Calculated properties

## 4H-SiC(0001) passivated with one OH group per surface silicon, band of the O-H stretch of hydrogen-bonded OH bonded to Si (the highest in wavenumber of 3 such; 3 modes per cell) at the reacting site after the step O-H* + HfCl4 → O-HfCl3* + HCl, lateral cell size 1.0 nm²
r²SCAN+rVV10 results
remark: an idealized termination; the product may have lower forms; rough for a hydrogen-bonded group
Morse-estimated fundamental ν_01: 3476 cm^-1

## β-Si3N4(0001) covered with NH2 (6.0 nm⁻²) and NH (6.0 nm⁻²), band of the symmetric N-H stretch of weakly hydrogen-bonded NH2 bonded to Hf and Si (one mode per cell) at the reacting site before the step N-HfCl3* + N2H4 → N-HfCl2(NHNH2)* + HCl (earlier: HfCl4 binds at N-H and loses Cl as HCl), lateral cell size 1.5 nm²
r²SCAN+rVV10 results
remark: such values missed their lab check in r2SCAN+rVV10; rough for a hydrogen-bonded group
Morse-estimated fundamental ν_01: 3295 cm^-1